r2SCAN+U run on BiCoO4 [P2/c] finished: D_calc = 8.47 g/cm^3
hybrid DFT (HSE06) run on Ba2GaSbO6 [Fm-3m] finished: calculated VBM–CBM gap = 2.1 eV
DFT (r2SCAN) run on Pd4Sb [R-3m], (10-11) surface finished: γ_surf = 1.3 J/m^2
DFT (r2SCAN) run on pyrochlore Y2Pt2O7 finished: D_calc = 8.55 g/cm^3, ΔE vs. competing phases = -120 meV per atom, atomisation energy per atom = 5.84 eV atom⁻¹
r2SCAN+U+rVV10 run on TiVO4 [C2/m], (110) surface finished: γ_surf = 0.9 J/m^2
DFT (r2SCAN) run on Dy4HgS2 [Cmcm], neutral Va_S center (remark: 4f moments left out) finished: vacancy-induced change in total magnetic moment = 0.00 μB
hybrid DFT (HSE06) run on ZnMoO4 [C2/m] finished: calculated Eg (direct) = 5.03 eV; vs experiment: ZnMoO4 (wolframite, P2/c): band gap 3.22 eV
hybrid DFT (HSE06) run on Sc2Ga4O9 [C2/m] finished: calculated Eg (direct) = 4.74 eV, calculated fundamental gap including spin–orbit effects = 4.74 eV, D_calc = 5.00 g/cm^3, ΔE vs. competing phases = 5 meV per atom
DFT (r2SCAN) run on Hf5Ti2N8 [Cmmm] finished: magnetization M = 0.0 Bohr magnetons per atom
DFT (r2SCAN) run on Er4WN4 [P4/nmm] finished: V/N = 14 A^3/atom
DFT (r2SCAN) run on TiRuO4 [Cmmm] finished: maximum on-site magnetic moment = 1.05 μB, saturation magnetisation μ_0M_s = 0.00 T, magnitude of the spin polarization at the Fermi level = 0.00 %, FM stabilisation energy against the most favourable competing order = -84 meV per magnetic atom
hybrid DFT (HSE06) run on K2AgSbTe3 [P213] finished: calculated VBM–CBM gap = 1.9 eV
DFT (r2SCAN) run on Ca8Au3Si12 [Cmmm], neutral Va_Ca center finished: vacancy-induced change in total magnetic moment = 0.00 μB
DFT (r2SCAN) run on PdHf18Sn5O48 [C2] finished: shear modulus of elasticity = 82 GPa, elastic modulus = 214 GPa
DFT (r2SCAN) run on CrRh2Te4 [C2/m] finished: formation energy per atom = -0.4 eV atom⁻¹
DFT (r2SCAN) run on Ir2TlAs2 [I4/mmm] finished: formation energy per atom = -0.2 eV atom⁻¹